Calculated properties

Q: What does r2SCAN ΔSCF give for a substitutional arsenic impurity at the aluminum site in α-aluminum oxide (charge 0, atom: O with 3 Al at 1.85 to 1.98 Å and 1 As at 2.14 Å, 2.1 Å from the defect) (remark: such values missed their lab check)?
A: The core-level O 1s binding-energy shift (relative to the perfect crystal) is -0.34 eV, the initial-state part of the O 1s shift (relative to the perfect crystal) is 0.21 eV and the final-state (screening) part of the O 1s shift (relative to the perfect crystal) is -0.55 eV.

Task: estimate the r2SCAN+rVV10 result for the F adatom on H-terminated Ge(111), each top Ge atom bearing one H (coverage 0.80 per nm²) (remark: not checked against measurements; a self-trapped state could be lower; the gap nearly closes, so it's sensitive to the cell and method; at best metastable, as a reacted form is lower in r2SCAN+rVV10).
Answer: adsorption energy (negative if bound) -2.88 eV and adsorption energy (against half a free F2 molecule) -2.02 eV

Q: What does one-shot HSE06 on r2SCAN+rVV10 orbitals and geometries give for an isolated slab with 6 metal-atom layers built from bulk P21/c HfO2 in the (110) orientation (bare) (remark: not checked against measurements; the k-mesh can miss a band edge)?
A: The electron affinity (from the bulk band edge, mean of both faces) is 1.15 eV.

Q: What does r2SCAN+rVV10 give for polar orthorhombic (Pca21) Hf0.5Zr0.5O2 with La on 6.25% of the cation sites and compensating vacancies on 1.56% of the O sites ((111) film at -2% biaxial strain, one quasi-random Hf15Zr15La2O63 cell, uniform polarization reversal with oxygen crossing the cation planes, through Pbcm) (remark: this method missed its lab check; real films switch at far lower fields)?
A: The intrinsic coercive field from the path's steepest slope (forward) is 14.6 MV/cm and the intrinsic coercive field from the path's steepest slope (backward) is 14.5 MV/cm.